ordered In0.25Ga0.75P (P3m1) by r2SCAN => hole mass (harmonic mean over directions) 0.299 m_e